Computed values

| compound | symmetry | system | functional | remark | result |
|---|---|---|---|---|---|
| rhombohedral ordered In0.5Ga0.25Al0.25As | R3m | - | r2SCANh | - | theoretical E_gap 0.87 eV |
| CaC2-type SrC2 | - | ε_[110] = +3%, uniaxial | GGA-PBE | - | average strain perpendicular to the loading direction -0.393 % |
| rhombohedral Cd2AsCl | R-3m | - | LDA | - | enthalpy of formation -0.39 eV/atom |
| tetragonal Ba2SrPbHf4O12 | I4/mmm | ε_[100] = -1.6%, uniaxial | GGA-PBE | - | ΔE vs. the undeformed cell 2.788 meV/atom; stress along the uniaxial loading direction (positive for tension) -3.761 GPa |
| TaWMo2P4 | Cm | +2% biaxial strain in the (100) plane | GGA-PBE | - | lattice parameter a 8.511 Å; unit-cell edge length b 3.321 Å; c lattice constant 8.769 Å; calculated density 9.200 g/cm3; average nearest-neighbor distance 2.466 Å; minimum distance from Mo to its nearest neighbors 2.459 Å |
| Ga3Al3Sb3Bi2As | Cm | at 6 GPa | LDA | doubtful | CBM effective mass 0.17 m₀ |
| FeCoTi4O8 | F-43m | - | GGA-PBEsol | doubtful | magnetic moment per atom 0.24 μ_B/atom |
| trigonal YLu2F9 | P-3m1 | ε_[11-20] = +2%, uniaxial | GGA-PBEsol | - | volume per atom 14.1 A^3/atom |
| cubic MnSe2 | Pa-3 | - | SevenNet-l3i5 (machine-learned potential) | - | volume per atom 19.5 A^3/atom |
| trigonal ordered Ta0.5Nb0.5N | P-3m1 | biaxially strained by -2.4% in the (0001) plane | GGA-PBE | - | strain component in the direction normal to (0001) 1.258 % |
| rhombohedral MgY4ScFe2 | R-3m | cell parameters taken from MgY4ScOs2 | optB88-vdW | - | magnetic moment per atom 0.24 μ_B/atom |
| trigonal ordered In0.5Ga0.5P | P3m1 | - | GFN1-xTB (tight binding) | - | volume per atom 24.1 A^3/atom |
| WMoN2 | P-3m1 | - | PW91 | doubtful: it includes the strain energy of another functional's geometry | enthalpy of formation -0.34 eV/atom |
| In2O3 | P3121 | +1% biaxial strain in the (11-20) plane | GGA-PBEsol | - | ΔE vs. the undeformed cell 1.653 meV/atom; average in-plane normal stress (+ tensile, − compressive) 2.372 GPa |
| HfSn2S3Se3 | - | sheet | r²SCAN | - | CBM effective mass 0.35 m₀ |
| ordered Sn0.5Ge0.5Se | - | sheet | r²SCAN | doubtful | ionization potential 4.90 eV |
| orthorhombic Cs2PbO3 | Cmc21 | at 2 GPa | HSE06@PBE | - | theoretical E_g (direct) 3.139 eV |
| trigonal Sn3S5Se | P3m1 | - | PBE+D3(BJ) | - | CBM effective mass 0.37 m₀ |
| Li2CoSi2O6 | C2/c | - | PBE+U | - | largest on-site spin moment 2.710 μ_B |
| cubic KCaZrTaO6 | F-43m | at 2 GPa | GGA-PBEsol | - | theoretical E_g (direct) 2.709 eV |
| rhombohedral AgCrS2 | R3m | ε_[0001] = +2%, uniaxial | PBE+U | - | magnetic moment per atom 0.75 μ_B/atom |
| CdTeMoO6 | - | sheet, biaxial in-plane strain ε = +1% | HSE06@PBE | - | theoretical E_g (direct) 4.958 eV |
| tetragonal ordered Sc0.4In0.2Al0.4N | I4/mmm | ε_[001] = +1%, uniaxial | GGA-PBEsol | - | volume per atom 10.6 A^3/atom |
| Ti2P4Te | P-6m2 | - | r²SCAN | doubtful: it includes the strain energy of another functional's geometry | enthalpy of formation -0.01 eV/atom |